crystal & space group & case & method & remark & result \\
\hline
bare wurtzite ZnO(10-10) & - & - & r²SCAN+rVV10 & a thin slab's edges, which may be those of its other face & valence band maximum relative to the vacuum level -5.90 eV; conduction band minimum relative to the vacuum level -4.64 eV \\
Zr-Al compound ZrAl & Cmcm & Va_Al & r²SCAN + dilute-defect thermodynamics & not checked against measurements; it's magnetic in only some functionals & effective formation energy at low temperature (stoichiometric crystal) 2.17 eV \\
indium phosphide (InP) & - & Va_In, total magnetic moment 1 μB for q = 0 and 2 μB for q = -1, metastable configuration at q = 0 & DD-r²SCAN & the same atoms are lower as another defect; may be a broken-symmetry spin state; the spin is unsure; from an extrapolated curve; such values missed their lab check & relaxation energy (charge 0, from the geometry of charge -1) 0.32 eV; Huang Rhys factor (charge 0, from the geometry of charge -1) 27 \\
amorphous InGaZnO4 with a surface OH density of 6.9 nm⁻² & - & N atom (bonded to 2 C and Si; accepting an H bond from O) of intact adsorbed SiH(NMe2)3, coverage 0.86 × 10¹⁴ cm⁻² & PBEsol ΔSCF on r²SCAN+rVV10 geometries & not checked against measurements; one small patch, and a learned potential made the glass; the surface is metastable, as it has a lower form; at best metastable, as a reacted form is lower & core-level N 1s binding-energy shift (relative to N bonded to 2 C and Si in gaseous SiH(NMe2)3) -0.52 eV \\
(2×1) reconstruction of clean Si(001) & - & band of the Si-H stretch of SiH bonded to C and two Cl (one mode per cell) at the reacting site after the step SiH2Cl2(g) → SiHCl2* + H* (at the two atoms of one dimer (bare Si and bare C)), cell area 2.4 nm² & PBEsol & not checked against measurements; the product may have lower forms & infrared intensity (per cell, field normal to the surface) 0.3 km/mol \\
clean GaAs(110) & - & reaction N (adatom) + As (top layer) → N (top layer) + As (adatom) (an adatom's exchange into the top layer), 1.35 nm² cell & transition-state theory on rev-vdW-DF2//r²SCAN+rVV10 & not checked against measurements & log10 of the rate constant of crossing the barrier in s⁻¹ (from an intermediate, 400 °C) 4.2; log10 of the rate constant of crossing the barrier in s⁻¹ (from an intermediate, 550 °C) 5.7; log10 of the rate constant of crossing the barrier in s⁻¹ (from an intermediate, 700 °C) 6.8 \\
reactant complex of the gas-phase abstraction Pt(acac)2 + OH → Pt(CH3C(O)CHC(CH2)O)(acac) + H2O & - & doublet; acac: acetylacetonate & ωB97M-V//ωB97X-D3(BJ) & not checked against measurements & enthalpy at 298 K relative to the separated reactants -29.2 kJ/mol \\
the reaction Rh(Me-amd)(CO)2* → Rh(Me-amd)(CO)* + CO* on Al/Rh-terminated RhAl(110) & - & Me-amd: N,N'-dimethylacetamidinate & optB88-vdW//rev-vdW-DF2 & this method puts whole depositions too far uphill & reaction energy (each species adsorbed separately) -0.68 eV \\